DFT results

r2SCAN+rVV10 run on atomic F adsorbed on fluorinated rutile GeO2(110), with 5.6 terminal F and 5.6 bridging F per nm², coverage 0.93 per nm² finished: total Bader charge summed over the adsorbate atoms, net of nuclear charge = -0.07 e, vacuum level shift ΔE_vac due to adsorption = 0.12 eV, absolute net spin population of the adsorbate from Hirshfeld analysis = 0.92 μ_B
PBE0-D3(BJ) run on gas-phase reaction GaEt → Ga + Et finished: d_reactant(Ga-C), leaving ligand = 2.038 Å, total Wiberg-Mayer bond order to the leaving ligand = 0.89, relaxed force constant of the dissociating bond = 165 N/m, Bader fragment charge of the leaving ligand before dissociation = -0.50 e, De (frozen fragment geometries) = 274 kJ/mol
transition-state theory on r2SCAN+rVV10 run on one NH₃ molecule on free-standing nanoporous graphene (one C6 ring removed, 6 edge atoms each passivated by one H) (remark: not checked against measurements; rough, by a factor of ten or more; no tunnelling) finished: base-10 logarithm of the membrane-crossing rate per opening in s⁻¹ from the gas phase at 1 bar and 25 °C = -27.0, log10 of the pre-exponential factor in s⁻¹ for permeation per pore from the gas at 1 bar and 25 °C = 2.7, base-10 logarithm of the membrane-crossing rate per opening in s⁻¹ from the gas phase at 1 bar and 400 °C = -9.4, log10 of the pre-exponential factor in s⁻¹ for permeation per pore from the gas at 1 bar and 400 °C = 3.8
PBEsol + Boltzmann transport with a constant mean free path run on V3S (space group I-42m), r2SCAN structure (remark: the same calculation in r2SCAN missed its lab check) finished: weak-field ordinary Hall coefficient at 295 K with the magnetic field along the a axis = 0.782 ×10⁻¹⁰ m³/C, 295 K low-field ordinary Hall coefficient (B along c, electrons negative, holes positive) = -6.37 ×10⁻¹⁰ m³/C, ordinary Hall coefficient R0 in the weak-field limit at 295 K, averaged over directions (negative for electron-like carriers) = -1.60 ×10⁻¹⁰ m³/C
GGA-PBEsol run on polar orthorhombic (Pca21) HfO2 with Sr on 6.25% of the cation sites and compensating vacancies on 3.12% of the O sites, with the dopants filling adjacent cation planes in turn, normal to the polar phase's c axis, stress-free, Hf30Sr2O62 cell, single domain, axis 1 the long one and 3 along the polarization as counted from fluorite (remark: not checked against measurements) finished: piezoelectric coefficient d33 = -1.5 pm/V, piezoelectric coefficient d31 = -0.6 pm/V, piezoelectric coefficient d32 = -5.5 pm/V, piezoelectric coefficient d15 = -1.7 pm/V, piezoelectric coefficient d24 = 7.2 pm/V, effective piezoelectric coefficient d33,f of a clamped film along c = -3.42 pm/V
rev-vdW-DF2 run on Si-precovered (15.4 adatoms/nm²) mixed Co/Si termination of CoSi(100) with one H adatom added, 1.17 nm² cell (remark: the surface itself rearranges; the layer rearranges into a higher form than its reference, and a lower one may exist) finished: closest H(ads)–Si(surf) contact = 1.50 Å
r2SCAN+rVV10 run on free-standing (110) slab of tetragonal (P42/nmc) ZrO₂ with 8 cation layers, indexed on a 3.6 × 3.6 × 5.2 Å cell, bare (remark: not checked against measurements; it may have no barrier to the lower form; only metastable) finished: surface energy γ (mean of both faces) = 2.04 J/m2, energy measured from that of the bulk P21/c monoclinic structure = 482.0 meV per cation, ΔE above the lowest-energy configuration found for the same film = 58 meV per cation, size of the vacuum-level shift from one face to the other = 0.02 eV
PBEsol + Boltzmann transport with a constant mean free path run on LuCuSb2 (space group P4/nmm), r2SCAN structure (remark: the same calculation in r2SCAN missed its lab check; the mean Hall coefficient's sign depends on the scattering that is assumed; so anisotropic that a polycrystal's value can lie far from the mean) finished: weak-field ordinary Hall coefficient at 295 K with the magnetic field along the a axis = -0.449 ×10⁻¹⁰ m³/C, 295 K low-field ordinary Hall coefficient (B along c, electrons negative, holes positive) = 1.39 ×10⁻¹⁰ m³/C, ordinary Hall coefficient R0 in the weak-field limit at 295 K, averaged over directions (negative for electron-like carriers) = 0.165 ×10⁻¹⁰ m³/C
r2SCAN on r2SCAN+rVV10 geometries run on Ru(0001) (clean surface), reacted MeSH (split into CH3S (on Ru) and H (on Ru)), coverage 0.99 per nm² (remark: other products may be lower) finished: work function Φ of the adsorbate/substrate system = 4.21 eV
PBE0-D3(BJ) run on gaseous AlMe2(iPr) finished: r_min(Al–C), centre to ligand = 1.959 Å, longest Al–C coordination distance at the Al center = 1.976 Å, q_IAO of the central Al = 1.15 e, QTAIM atomic charge q(Al) at the central atom = 2.29 e
GGA-PBEsol run on La,Ti-codoped t-ZrO₂ (P42/nmc) with 6.25% La and 3.12% Ti on the cation sublattice and 1.56% of O sites vacant for charge compensation, stress-free, one quasi-random Zr29La2TiO63 cell (remark: not checked against measurements) finished: smallest of the three pseudocubic lattice parameters = 5.108 Å, pseudocubic lattice parameter bpc, with apc ≤ bpc ≤ cpc = 5.113 Å, pseudocubic long-axis length = 5.182 Å
transition-state theory on r2SCAN+rVV10 run on amorphous HfO₂ with 6.7 OH per 100 Å² of surface, reaction [C2H5S]* + HfCl4 → Cl* + [C2H5S]HfCl3 at a full inhibitor layer of ethanethiol (bound by EtSH + OH* → C2H5S* + H2O; 3.3 per nm²), less one molecule per cell,, 1.19 nm² cell, gas at 10 Pa (remark: not checked against measurements; from a constrained structure, not a true saddle; in the adsorbed product the ligand only bridges to the surface; one patch of a glass that a learned potential made; the true top may be higher; with estimated vibrations) finished: decadic logarithm of the reverse reaction rate constant, k in s⁻¹, at 250 °C = 7.5
harmonic transition-state theory on RPBE//rev-vdW-DF2 run on reaction Cu(hfac)2* → Cu(CF3C(O)CC(CF3)O)(hfac)* + H* on Al-terminated θ-CuAl2(001) precovered with 3.8 CH3 per nm², 1.83 nm² cell, hfac: hexafluoroacetylacetonate (remark: the surface itself rearranges; the search may have missed a lower arrangement of the layer; may be too fast, as any rise to the separated fragments isn't counted) finished: log10 of the reactive sticking probability at 300 °C, assuming no blocking by the layer = -17.4
r2SCAN-D4//ωB97X-D3(BJ) run on gas-phase ion-pair formation e⁻ + Ni(PMe3) → Ni⁻ + PMe3⁺ + e⁻ (remark: not checked against measurements; the double hybrid and the other functionals disagree; a ground state's spin is unsure) finished: thermochemical threshold Eth(0 K) = 8.11 eV
rev-vdW-DF2 run on single Pd adatom on α-cristobalite SiO2(101) with 4.9 single silanols per nm², unreacted with the surface (remark: the same calculation in r2SCAN+rVV10 missed its lab check) finished: energy gain on adsorption of an isolated atom, E(slab) + E(free atom) − E(adatom/slab) = 1.15 eV
PBEsol on r2SCAN geometries run on Nb (space group Im-3m), interstitial Ru (remark: not checked against measurements) finished: solution energy of Ru relative to bulk Ru = 2.77 eV
r2SCAN+rVV10 run on BPSG (Si₂₈B₆P₄O₇₅ model, Si:B:P = 14:3:2), reaction P=O + H2O → P(OH)-OH of one molecule with one P=O bond, at one 1.45 Å bond picked as typical, with the attacked P bonded to O at 1.45, O at 1.57, O at 1.57 and O at 1.58 Å, and the double bond's O to P at 1.45 Å, the 2nd of 2 such (remark: this method missed its lab check on reaction energies; the glass is a bond-switching model) finished: ΔE_rxn (vs. free molecule + empty glass, negative = favourable) = -0.02 eV
RPBE on r2SCAN+rVV10 geometries run on a shorted capacitor of wurtzite AlN (0001) between Co-ended CoAl(001) electrodes, 8 cation planes thick, CsCl-type CoAl strained to fit the film, abrupt single-domain model (remark: not checked against measurements) finished: internal electric field along the film normal (positive along the polarization) = -3.0 MV/cm
r2SCAN-D4//ωB97X-D3(BJ) run on the gas-phase dissociation Ti(iPr)(OMe)3 → Ti(iPr)(OMe)2 + OCH3 (remark: not checked against measurements) finished: D_0 = 4.49 eV
CCSD(T)//ωB97X-D3(BJ) run on SiCl₂(PH₃) → SiCl₂ + PH₃ (gas phase) (remark: not checked against measurements) finished: D_0 = 0.26 eV
scalar-relativistic r2SCAN run on an isolated pair of neutral Li atoms, lowest electronic state found, relative to the separate atoms (remark: not checked against measurements) finished: interaction energy ΔE_int at 1.2 Å = 3.906 eV, interaction energy ΔE_int at 1.3 Å = 3.168 eV, interaction energy ΔE_int at 1.4 Å = 2.519 eV, interaction energy ΔE_int at 1.5 Å = 1.904 eV, interaction energy ΔE_int at 1.6 Å = 1.370 eV, interaction energy ΔE_int at 1.8 Å = 0.513 eV
HSE run on β-gallium sesquioxide, W-on-Ga substitution, on the Ga site with 6 O neighbours at a mean 2.00 Å, net spin 1 μB at charge +2 and 2 μB at charge +1 (remark: the host also self-traps holes; such values missed their lab check) finished: FWHM at 0 K of the luminescence from hole capture by a centre of charge +1 = 0.55 eV
DLPNO-CCSD(T)/CBS//B3LYP-D4 plus ωB97M-V/SMD solvation run on Ti(OH)₃(NHTi(OH)₃) → Ti(OH)₃(OP(O)(OH)₂) step in water (H₃PO₄ consumed, Ti(OH)₃(NH₂) produced), undissociated molecules at 1 mol/L in pure water, no explicit solvent (remark: checked against only a few measurements) finished: ΔG at 25 °C = -84.5 kJ/mol
RPBE//rev-vdW-DF2 run on MoO₃(ads) on Mo(111) (remark: the same calculation in rev-vdW-DF2 missed its lab check on binding energies) finished: harmonic free energy of adsorption at 10 Pa and 200 °C = -5.13 eV, harmonic free energy of adsorption at 10 Pa and 300 °C = -4.84 eV, harmonic free energy of adsorption at 10 Pa and 400 °C = -4.56 eV